First-principles data

1. gaseous c-C6H12⁺, doublet, cation of: cyclohexane: ωB97X-D3(BJ) least positive Hirshfeld charge on one CH2 group 0.12 e, most positive Hirshfeld charge on one CH2 group 0.21 e, lowest Hirshfeld spin population on one CH2 group 0.09, highest Hirshfeld spin population on one CH2 group 0.23